DFT results

r²SCAN+rVV10 gives B1 scandium nitride (treated as non-magnetic) a theoretical band gap of 0.3 eV. Measurements on ScN (Fm-3m) find a band gap of 0.9 eV.
HSE06 gives F6 Hg1 Mg2 in P4₂/mnm a theoretical band gap of 4.8 eV.
r2SCAN predicts that Na4 Np1 Se5 in I4/m (remark: the magnetic order is undecided) has a largest atomic moment of 2.15 μB and a magnetisation of 0.00 T.
first-order quasi-harmonic phonons in HSE06 (with r²SCAN's k-mesh correction) gives In3AlP4 in I-42m a volume at 300 K with vibrations by HSE06 of 24.38 Å³ per atom and a share of the positive part of the expansion at 300 K that modes with a negative Grüneisen parameter cancel, by HSE06 of 14 %.
r2SCAN predicts that Sc2In3 in P4/m has a density of 6.39 g/cm³, an energy above competing phases of 19 meV/atom, a cohesive energy of 3.53 eV/atom and a states at Fermi level of 0.66 per eV per atom.
r²SCAN, against HSE06's band edges gives an Asᵢ center in HfO₂ (hafnium oxide) in Pca2₁ a defect's donor level, below the conduction-band bottom of 2.48 eV, a defect's acceptor level, above the valence-band top of 3.61 eV and a defect's deepest level, from the nearer band edge of 2.97 eV.
r²SCAN+rVV10 predicts that the (331) ordered Cd₀.₇₅Zn₀.₂₅S surface in P-43m has a surface energy of 0.7 J/m2.
r²SCAN+rVV10 gives As8 Cu1 Ge7 Te20 in P1 a density of 6.34 g/cm³, an energy above competing phases of 37 meV/atom, a cohesive energy of 2.98 eV/atom and a states at Fermi level of 0.29 per eV per atom.